First-principles data

We ran DFT (PBEsol) on GeSc2Se2Te2 (space group I-4m2) (remark: doubtful: the gap is so narrow that the bands may be inverted) and found that its mean electron mass is 0.43 m_e.
When the lithium carbide LiC (space group Immm) (+3% biaxial strain in the (010) plane, other dimensions held) is calculated with DFT (PBE), the mean electron mass is 0.66 m_e.